Simulation summary

[HSE] Rb2Mn3Se4 (Ibam), neutral Mn vacancy (site 2 of 2), 36-atom cell, from the pure elements (remark: not the ground state; doubtful: it includes the strain energy of another functional's geometry): ΔEf = 3.6 eV
[HSE] Ni8Mo (I4/mmm), neutral H interstitial (H_i), supercell size: 27 atoms, chemical potential limit: Mo-rich (remark: doubtful: it includes the strain energy of another functional's geometry): ΔEf = -0.2 eV
[r²SCAN] Ta3HfSi2 (Fmm2), neutral Si-site vacancy (VSi), vs. pure elements, 36 atoms/cell: ΔEf = 3.7 eV
[GGA-PBEsol] Ga2NiRuLa (P4/nmm), neutral Ru-on-Ga antisite defect (RuGa) (5-fold site), vs. pure elements, 30 atoms/cell: ΔEf = 1.6 eV
[PET-MAD-S 1.6 (machine-learned potential)] Pd3RhCa2Ge4 (P-4m2), neutral Rh-site vacancy (VRh), vs. pure elements, 40 atoms/cell: ΔEf = 1.8 eV
[LDA] Ca3LaSn12 (P4/mmm), neutral N interstitial, 32-atom cell, from the pure elements (remark: doubtful: it includes the strain energy of another functional's geometry): ΔEf = 0.4 eV
[HSE] ordered In0.25Ga0.75As0.5Sb0.5 (C2), neutral In-on-As antisite defect (InAs), vs. pure elements, 32 atoms/cell (remark: doubtful: it includes the strain energy of another functional's geometry): ΔEf = 2.3 eV
[r2SCAN+SOC] Ta2AgAl3 (P63/mmc), neutral Ag-on-Ta antisite, 36-atom cell, from the pure elements (remark: doubtful: it includes the strain energy of another functional's geometry): ΔEf = 2.2 eV